Calculated properties

## the reaction CH3C(C)C(CH)CH3* → CH3C(C)C(C)CH3* + H* on Ru(0001)
optB88-vdW//rev-vdW-DF2 results
remark: the same calculation in rev-vdW-DF2 missed its lab check
activation energy from the adsorbed reactant: 0.33 eV

## BH2OH* dissociation to BHOH* + H* at the (321) surface of molybdenum
optB88-vdW//rev-vdW-DF2 results
remark: the same calculation in rev-vdW-DF2 missed its lab check
activation energy from the adsorbed reactant: 0.30 eV
ETS − E(gas-phase reactant): -1.66 eV